Within PBEsol, MgZn<sub>3</sub>Se<sub>3</sub>Te in R3m is found to have a lowest optical phonon at the zone centre (negative if imaginary) of 32.43 cm⁻¹.
WPt<sub>4</sub> in I4/m was studied in PBEsol, where its computed band gap equals 0.00 eV.